First-principles data

CrMnP (space group Pnma) by r²SCAN -> average QTAIM atomic volume of Cr 10.1 Å^3, average QTAIM atomic volume of Mn 10.3 Å^3, average QTAIM atomic volume of P 15.4 Å^3
intermetallic ThSc3Ru4 (space group R-3m) by r²SCAN -> average imaginary part of the interband relative permittivity (800–2500 nm) 43
intermetallic Mg3In2Ga4 (space group C2/c) by r²SCAN -> per-atom electron population of the occupied In(5s) states 1.4, indium 5s band centre (filled states only, Fermi level at zero) -4.91 eV, per-atom electron population of the occupied In(5p) states 2.2, indium 5p band centre (filled states only, Fermi level at zero) -3.46 eV, per-atom electron population of the occupied Ga(4s) states 1.4, gallium 4s band centre (filled states only, Fermi level at zero) -5.77 eV
intermetallic Rh2Ir2Cu (space group P-3m1) by r²SCAN -> interband part of Im ε(ω) at a photon energy of 3 eV 20, interband part of Im ε(ω) at a photon energy of 5 eV 6.0
potassium cerium chloride (K2CeCl8) (space group C2/m) by r²SCAN+rVV10 -> valence-band separation Ev1 − Ev2 0.10 eV
C13H13NO2S (space group P-1) by r²SCAN+rVV10 -> shortest C–H bond length 1.08 angstrom, shortest C–O bond length 1.22 angstrom, shortest C–C distance 1.34 angstrom, shortest C–N bond length 1.37 angstrom, shortest C–S bond length 1.74 angstrom
N3 S3 Ti4 Zr2 (space group C2/c) by r²SCAN -> shortest Ti–N bond length 2.11 angstrom, shortest Zr–N bond length 2.21 angstrom, shortest Ti–S bond length 2.56 angstrom
strontium iron cobalt germanide (SrFeCoGe2) (space group I-4m2) by r²SCAN -> slope of ln(magnetic moment) vs. ln(volume) 0.69, bulk modulus under hydrostatic loading 64.6 GPa